Computed values

added Mn atom in a-SiO2, charge 0, mean over cells' lowest sites by PBEsol on r2SCAN geometries (remark: not checked against measurements; a learned potential made the glass) → solution energy referenced to bulk Mn 3.30 eV, solution energy relative to a free Mn atom -1.25 eV
second intermediate in the aqueous cleavage of the Si-O bond of SiF3-OSiH3 (a cluster model of SiO2) by HF2⁻ with NH4⁺, 3 further explicit waters, etchant at 1 mol/L, its parts already together, associative path; at this point: adduct by ωB97M-V/SMD//B3LYP-D4 → Si–O(leaving group) Wiberg bond index 0.40, IAO charge on the central Si atom 2.00 e, IAO charge on the leaving O -0.85 e